Calculated properties

crystal, symmetry, system, theory, remark, result
CsHgInBr6, P312, on the lattice of CsHgInCl6, HSE06+BSE, -, E_B of the lowest-lying direct exciton 0.943 eV; lowest dipole-allowed exciton energy 2.740 eV; n_BSE(589 nm) 2.112
Sr-Zn-Ga compound SrZn2Ga, R-3m, -, DFT (PBEsol), -, K_0 47 GPa
W3VSi2C6, P3m1, -, PET-MAD-S 1.6 (machine-learned potential), without LO-TO splitting, maximum zone-center phonon frequency (no LO-TO splitting) 798 1/cm
AuScTe2 (gold scandium telluride), I-42d, -, DFT (PBEsol), -, formation energy -0.53 eV per atom
Pd-Cd compound Pd3Cd, Pm-3m, -, vdW-DF3-opt1, -, lowest optical phonon frequency at Γ (imaginary shown as negative) 142.0 1/cm
TaCuSi2 (tantalum copper silicide), P4/nmm, -, DFT (PBEsol), -, lowest optical phonon frequency at Γ (imaginary shown as negative) 107.3 1/cm
Ga3AlPAs3, P3m1, +1% biaxial strain in the (0001) plane, HSE06 hybrid DFT, without LO-TO splitting, maximum zone-center phonon frequency (no LO-TO splitting) 382 1/cm
YZrBi, P4/nmm, -, r2SCAN meta-GGA, -, formation energy -0.71 eV per atom
Zr2VAlN2, Imm2, on the lattice of Ti2VAlN2, r²SCAN+SOC, -, calculated bandgap 0.00 eV
WTaGeSi3, P4mm, -, PET-MAD-S 1.6 (machine-learned potential), -, C44 184.1 GPa; Poisson's ratio ν_H in the Hill approximation 0.157; longitudinal sound speed in the polycrystalline material 6.150 km s⁻¹; transverse elastic wave velocity in the polycrystal 3.923 km s⁻¹; θ_D from the mean sound velocity 529.7 K
MgBe2Zn2S5, R3m, -, PET-OMAD-S (machine-learned potential), -, formation energy -0.99 eV per atom
Cd2Zn3Se4Te, Imm2, on the lattice of Mg2Zn3Se4Te, r2SCAN meta-GGA, -, calculated direct band gap 1.149 eV